Simulation summary

With GGA-PBEsol, we obtain for the tantalum ruthenium silicide TaRu5Si4 (P4/mmm, No. 123) ((110) biaxial strain, ε = +0.75%) a V/N of 13.0 A^3/atom.